Calculated properties

Crystal  Space group  System  Method  Remark  net spin moment [μ_B/atom]
Co3Fe2(001) slab  I4/mmm, no. 139  21.3-Å-thick slab  PBEsol  -  2.12
KMnP(100) slab  P4/nmm, no. 129  3.8-Å-thick slab  PBE  not the ground state  1.08